Computed values

| Crystal | Symmetry | System | Functional | Remark | Result | observed |
|---|---|---|---|---|---|---|
| YBO2S | Cmc21 | - | SevenNet-l3i5 (machine-learned potential) | - | formation energy -2.5 eV per atom | - |
| Pt3Cu | No. 139 | - | r2SCAN+rVV10 | - | V/N 14 Å³ per atom | - |
| BaCdAu2Zn | No. 22 | - | HISS | without LO-TO splitting | highest Γ-point phonon frequency 125 cm⁻¹ | - |
| Na2GeBr2Cl2 | No. 65 | - | DFT-LDA | - | transverse acoustic velocity v_T in polycrystalline form 1.841 km s⁻¹; Θ_D (elastic) 210.4 K | - |
| SrRuNi | Imma | - | DFT-LDA | - | DOS near E_F (about ±0.2 eV) 1.079 states/eV per atom | - |
| Au2Cu3AgIn2 | C222 | - | GGA-PBEsol | doubtful | DOS near E_F (about ±0.2 eV) 0.319 states/eV per atom | - |
| Zn6Se5S | P31m | - | r²SCAN | - | V/N 22 Å³ per atom | - |
| Bi2Te3-type In2Te3 | - | uniaxial strain ε = +4.5% along [11-20] | optB88-vdW | - | energy difference ΔE with respect to the unstrained lattice 8.758 meV/atom; uniaxial stress (tension positive) 1.854 GPa | - |
| TaRh2Al | No. 139 | - | GGA-PBEsol | - | DOS near E_F (about ±0.2 eV) 0.464 states/eV per atom; mean Fermi speed 3.630 10⁵ m/s; VRH shear modulus G 82.25 GPa; Young's modulus (Voigt–Reuss–Hill average) 221.4 GPa; elastic stiffness constant C11 296.9 GPa; elastic stiffness constant C12 213.9 GPa | - |
| anti-ThCr2Si2-type La2BiO2 | - | under biaxial strain of +1.6% in the (001) plane, other dimensions fixed | GGA-PBEsol | - | frequency of the lowest Γ-point optical mode (negative values denote imaginary frequencies) 55.48 cm⁻¹ | - |
| trigonal Se | No. 152 | under biaxial strain of +4.5% in the (0001) plane, other dimensions fixed | r2SCAN+rVV10 | - | calculated E_gap 1.2 eV | unstrained Se (P3121): band gap 1.89 eV (300 K) |
| K5H4Br | No. 71 | - | r²SCAN | - | density 1.765 g/cc; mean nearest-neighbour distance 2.847 Å; cell parameter a 4.127 Å; cell length b 6.111 Å; length of lattice vector c 20.85 Å; mean distance d_avg of the 6 nearest atoms from the Br site 3.152 Å | - |
| BeCdSn2SbAs3 | No. 8 | (001) plane strained biaxially by -3.6% | SG4 | - | energy difference ΔE with respect to the unstrained lattice 18.05 meV/atom; mean in-plane stress (negative in compression) -3.178 GPa | - |
| Ti2Ag | No. 139 | -1.5% strain along [001], no Poisson relaxation | r²SCAN | without LO-TO splitting | highest Γ-point phonon frequency 303 cm⁻¹ | - |
| B4P3Sb | No. 156 | uniaxial strain ε = +0.5% along [1-100] | BEEF-vdW | - | frequency of the lowest Γ-point optical mode (negative values denote imaginary frequencies) 105.9 cm⁻¹ | - |
| CuSiSO2 | Pmc21 | at 2 GPa | HSE06+D3(BJ) | doubtful | net spin moment 0.2 μ_B/atom | - |